DFT (LDA) predicts that CuPt-ordered Ga2PAs [R3m] has a volume per atom of 21.2 A^3/atom.
DFT-PBEsol gives Pb2SnTiO6 [P4/mmm, tetragonal] a volume per atom of 12.8 A^3/atom.
PET-OMat-S (machine-learned potential) predicts that HfVTi2O8 [Cmm2] has a volume per atom of 11.1 A^3/atom.
rev-vdW-DF2 predicts that SnPb3O4 [I4mm, tetragonal] (under biaxial strain of -1.2% in the (001) plane) has a volume per atom of 19.7 A^3/atom.